free-standing (111) slab of monoclinic (P21/c) HfO2 with 5 cation layers, adsorbate density 3 H2O/49 Å² on each face | one-shot HSE06 on r²SCAN+rVV10 orbitals and geometries (remark: not checked against measurements; sensitive to the arrangement of H; the k-mesh can miss a band edge) | energy from the valence band maximum to the vacuum level (average of both surfaces) 7.43 eV | electron affinity averaged over both surfaces 1.50 eV | theoretical bandgap energy (counting any surface states) 5.92 eV